At the DFT (PBEsol) level, lanthanum-site barium in Ga2ScLa (space group P4/mmm) (1 out of 8) shows a ΔE_sub of 0.89 eV.
According to DFT (r2SCAN), phosphorus-site antimony in In4NPAs2 (space group Pm) (1 out of 4) has a ΔE_sub of 0.92 eV.
At the PET-OMat-S (machine-learned potential) level, palladium-site nickel (10-fold site) in Pd12Ca (space group P6/mmm) (1 out of 36) shows a ΔE_sub of 0.02 eV.
At the MACE-MPA-0+D3(BJ) (machine-learned potential) level, tin-site lead (site 2 of 5) in ZnSn7O8 (space group Amm2) (1 out of 14) shows a ΔE_sub of 0.32 eV.
According to DFT (PBEsol), platinum-site iridium in PtFe2 (space group Fd-3m) (1 out of 8) has a ΔE_sub of 0.43 eV.
At the DFT (PBEsol) level, tellurium-site iodine (site 1 of 2) in BiIn4Te3 (space group I4/mmm) (1 out of 12) shows a ΔE_sub of -0.14 eV.
At the DFT (r2SCAN) level, Se substituting for Bi in Ca4Bi2O (space group I4/mmm) (1 in 10) shows a ΔE_sub of -0.58 eV.
According to r2SCAN+D3(BJ), tellurium-site iodine (site 2 of 4) in TiHfSe2Te2 (space group P3m1) (1 out of 12) has a ΔE_sub of -0.41 eV.
At the DFT (r2SCAN) level, cadmium-site indium (site 6 of 6) in CdS (space group Cm) (1 out of 18) (remark: doubtful) shows a ΔE_sub of 0.96 eV.
According to DFT (LDA), gold-site copper in Au2NiSc3 (space group P4/mmm) (1 out of 8) (remark: doubtful: it includes the strain energy of another functional's geometry) has a ΔE_sub of 1.11 eV.
According to optB88-vdW, thallium-site lead (6-fold site) in Tl5Nb2S4Cl9 (space group Immm) (1 out of 10) has a ΔE_sub of 0.96 eV.
According to DFT (r2SCAN), aluminum-site silver in AlB2 (space group P6/mmm) (1 out of 24) (remark: doubtful) has a ΔE_sub of 2.02 eV.
According to optPBE-vdW, chromium-site cadmium in CrNa3H6 (space group R-3) (1 out of 7) (remark: doubtful: it includes the strain energy of another functional's geometry) has a ΔE_sub of 3.01 eV.
According to hybrid DFT (HSE06), manganese-site bismuth in In2MnS2Se2 (space group Cm) (1 out of 4) (remark: doubtful) has a ΔE_sub of 2.21 eV.
At the SevenNet-l3i5 (machine-learned potential) level, Al substituting for Zn in CoPtZn2 (space group P4/mmm) (1 in 16) shows a ΔE_sub of -1.02 eV.
At the mBEEF level, P substituting for O in RaPdO2 (space group Cmcm) (1 in 16) (remark: doubtful: it includes the strain energy of another functional's geometry) shows a ΔE_sub of 3.33 eV.